Calculated properties

| compound | case | functional | remark | E_des [eV] |
|---|---|---|---|---|
| otherwise clean GaAs(111)A-2×2 | reaction H* → H(g) (desorption of a radical) at a surface Ga atom, a neighbouring As bears nothing, 1.66 nm² cell | r²SCAN+rVV10 | not checked against measurements | 1.83 |